According to DD-r2SCAN, a W-site vacancy (VW) in tungstenite (tungsten disulfide) [P6_3/mmc, #194] (M_tot = 0 μ_B at q = 0, M_tot = 1 μ_B at q = -1) (remark: such values missed their lab check) has a reorganization energy in charge state 0, from the optimized geometry of charge state -1 of 0.07 eV, a dimensionless Huang–Rhys coupling constant S for the defect relaxing in charge state 0 from its charge -1 geometry of 4.3, a ħΩ (charge 0, 0/-1 configuration coordinate) of 16 meV, a reorganization energy in charge state -1, from the optimized geometry of charge state 0 of 0.08 eV, a dimensionless Huang–Rhys coupling constant S for the defect relaxing in charge state -1 from its charge 0 geometry of 4.5 and a ħΩ (charge -1, 0/-1 configuration coordinate) of 17 meV.

According to ωB97X-D3(BJ), the transition state of the gas-phase protolysis SiH(N(CH3)2)3 + HI → SiHI(N(CH3)2)2 + HN(CH3)2 (singlet path, step 2 of 2) has a d(Si–N) for the bond broken by the reaction of 1.99 angstrom, a Si-N MBO (bond broken on reaction) of 0.67, a d(H–I) for the bond broken by the reaction of 2.53 angstrom, a H-I MBO (bond broken on reaction) of 0.10, a Si–I separation for the bond created by the reaction of 2.91 angstrom and a Si-I Mayer bond order (bond formed by the reaction) of 0.58.

According to RPBE//rev-vdW-DF2, Rh(acac)3* ⟶ Rh(acac)2* + acac* over Rh(111) at an acac precoverage of 0.6 nm⁻² (1.57 nm² cell, acac: acetylacetonate) (remark: an earlier saddle may be higher; the clean surface's value is doubtful) has a transition-state energy relative to that on the clean surface, both referenced to the gas phase of 1.11 eV.

At the PBEsol level, the band of the symmetric C-H stretch of CH3 bonded to Si (3 modes per cell) at the reacting site after the step O-H* + SiMe3(NMe2) → O-SiMe3* + HNMe2 on GaAs(110) with OH and H coadsorbed one per site on all first-layer Ga and As atoms respectively (slab model with a cell area of 1.4 nm²) (remark: not checked against measurements; the product may have lower forms) shows an out-of-plane IR intensity per cell of 1.3 km/mol.

At the r2SCAN with HSE06 band edges level, a K interstitial (K_i) in Al3YN4 [Cm, #8] (ordered alloy, at the chemical-potential limit that minimizes the defect formation energy, μ_K = 0 eV referenced to the element) (remark: a lower state may be missing; not checked against measurements) shows a formation energy in the -1 charge state with the Fermi level at the valence band maximum of 8.29 eV and a formation energy in the -2 charge state with the Fermi level at the valence band maximum of 12.26 eV.

At the r2SCAN molecular dynamics level, the recoil ejection of H from the surface of H-passivated Si(110) (one H per top-layer Si) (50° off-normal (outward) kick at a random open azimuth on the outermost H atom, surface bond count 1 (H-Si), 1.25 nm² surface cell at 0 K) (remark: this method missed its lab check on differences between elements' cohesive energies; from the kinematics of one elastic head-on hit from behind, so not a sputtering threshold) shows a minimum He ion energy needed to transfer the threshold recoil energy of 6.26 eV, a minimum Ne ion energy needed to transfer the threshold recoil energy of 22.2 eV, a minimum Ar ion energy needed to transfer the threshold recoil energy of 41.9 eV, a minimum Kr ion energy needed to transfer the threshold recoil energy of 85.7 eV, a minimum Xe ion energy needed to transfer the threshold recoil energy of 133 eV and a threshold incident electron energy Eth for knock-on ejection of 1.85 keV.

At the r2SCAN level, an O atom (bonded to 3 Ga; 2.71 Å from the defect) at interstitial H (charge -1; as H on metal; nearest metals Ga at 1.5 Å, Ga at 2.2 Å, Ga at 2.7 Å, Ga at 2.8 Å and Ga at 2.9 Å) in amorphous Ga2O3 (a-Ga2O3) (remark: such values missed their lab check; a learned potential made the glass; usually not the lowest form at this charge) shows a ¹⁷O quadrupole coupling constant (C_Q) of 4.96 MHz and an electric-field-gradient (EFG) asymmetry η of 0.20.

According to HSE06+D3(BJ)//r2SCAN+rVV10, a single Nb adatom on uncoated AlN(10-10) (remark: the same calculation in r2SCAN+rVV10 missed its lab check on metal adatoms; functionals disagree on its spin) has an adatom binding energy relative to the free atom (negative = bound) of -3.832 eV.